Calculated properties

formula, symmetry, system, theory, remark, result
CdZn5S6, R3m, "aluminum substitutional on zinc (site 4 of 5), 5% Al-doped", GGA-PBEsol, -, lattice constant a 3.844 Å; lattice constant c 56.99 Å; mean distance from the doped site to its 4 nearest neighbours 2.297 Å; change in volume per atom 0.799 %
GeSi4, Cm, "neutral germanium vacancy (site 1 of 2), 30-atom supercell, Ge-rich conditions", GGA-PBE, doubtful: it includes the strain energy of another functional's geometry, formation energy 2.98 eV
manganese ditelluride(001), Pa-3, slab thickness = 12.6 Å, GGA-PBEsol, -, density of states within about 0.2 eV of the Fermi level 0.864 states/eV per atom; spin polarisation near the Fermi level -68.34 %; largest spin moment on one atom 3.102 μB
Fe6CoPtPd2Ni2, Cm, -, PET-OMat-S (machine-learned potential), -, transverse speed of sound in a polycrystal 2.690 km/s; elastic Debye temperature 384.3 K